Computed values

Q: What does HSE06 ΔSCF on r²SCAN+rVV10 geometries give for a surface Si atom (bonded to 3 Si, and to Ti of the adsorbate; 0.3 Å below the adsorbate-free surface's top heavy atom; one of 2 alike) beside reacted TiI4 (split into I3Ti (on Si) and I (on Si)) on bare Si(100), with buckled dimers (p(2×2)) (coverage 0.85 per nm²) (remark: its lab check passed, but had no case like this; other products may be lower)?
A: The BE(Si 2p3/2) relative to E$_{vac}$ of the surface prior to adsorption (single-line experimental calibration) is 104.08 eV and the Si 2p3/2 relative binding energy (substrate line set to zero) is -0.22 eV.